Br3 Cl3 Cs2 Tl2 (Fmm2), -1.6% uniaxial strain along [010]; r²SCAN+D4; calculated min. direct gap 1.458 eV
Ni1 Ru1 (R-3m); SCAN; density of states N(E) averaged over approximately E<sub>F</sub> ± 0.2 eV 1.062 states/eV per atom; average Fermi velocity 4.424 10⁵ m/s
Al2 B3 N3 P2 (Cm), at 10 GPa; r²SCAN; longest Al–X distance (X = first-shell neighbor) 1.874 Å; volume change -4.622 %
Al1 B4 Nb1 (Pmmm), +2.4% biaxial strain in the (100) plane, other dimensions held; GGA-PBE; average nearest-neighbour interatomic distance 1.993 Å; minimum first-shell coordination distance d<sub>min</sub> of B 1.759 Å; longest B–X distance (X = first-shell neighbor) 1.838 Å
Se1 Te1 Ti1, freestanding sheet, on the lattice of HfSeTe; GGA-PBEsol (remark: doubtful); density of states N(E) averaged over approximately E<sub>F</sub> ± 0.2 eV 0.263 states/eV per atom
As2 In4 P1 Sb1 (Amm2), +2.25% shear strain between [001] and [100]; optB88-vdW; E<sub>strain</sub> 1.387 meV atom⁻¹; shearing stress (τ) 0.644 GPa
NbRu3O8 (Cmmm), -4.5% uniaxial strain along [100], other dimensions held; LDA; density of states N(E) averaged over approximately E<sub>F</sub> ± 0.4 eV 0.506 states/eV per atom
C2 Ge2 Si3 Sn1 (Pmm2), +2.4% biaxial strain in the (100) plane, other dimensions held; GGA-PBEsol; average nearest-neighbour interatomic distance 2.107 Å; minimum first-shell coordination distance d<sub>min</sub> of C 1.934 Å; longest C–X distance (X = first-shell neighbor) 2.054 Å